## monoclinic Au₂N₂C₂SO (Pm)
rev-vdW-DF2 results
remark: doubtful
directionally averaged hole effective mass (harmonic mean): 0.993 m0

## tetragonal InMn₂Rh₃ (P4/mmm), +0.8% [001] uniaxial strain
PBEsol+DMFT results
largest persistent d-electron local moment in the paramagnet: 3.823 μB
largest instantaneous d-shell magnetic moment: 3.949 μB

## tetragonal Hf₅MoRu₄ (P4/mmm)
vdW-DF-cx results
electronic density of states near the Fermi level (within about 0.2 eV): 0.464 states/eV per atom

## monoclinic Pt₂Ni₃Al₅ (C2/m), (001) biaxial strain, ε = +3%
optB88-vdW results
electronic density of states near the Fermi level (within about 0.2 eV): 0.388 states/eV per atom

## orthorhombic Ge₂Si₃ (Imma), (010) biaxial strain, ε = -1%
r2SCAN results
lattice constant a: 3.869 angstrom
unit-cell edge length b: 3.928 angstrom
lattice constant c: 27.29 angstrom
mass density: 3.676 g/cm³
mean nearest-neighbour distance: 2.364 angstrom
shortest Si–neighbor distance in the first coordination shell: 2.346 angstrom

## tetragonal Pb₂MnNSb (P4/mmm)
SCAN results
remark: not the ground state
atomic volume: 22.8 Å^3/atom

## hexagonal NiZn₂In (P6₃/mmc)
r2SCAN results
calculated band-gap energy: 0.00 eV

## hexagonal RbKNaAs (P6₃mc)
SOGGA results
formation enthalpy: -0.29 eV per atom